- post-reaction complex for the gas-phase silyl transfer Rh(CH₂CHCH₂)(CO)₂ + SiH₄ → Rh(SiH₃)(CO)₂ + CH₃CHCH₂, spin multiplicity 1: PBE0-D3(BJ)//ωB97X-D3(BJ) (remark: not checked against measurements) enthalpy relative to the separated reactants at 298 K -50.2 kJ/mol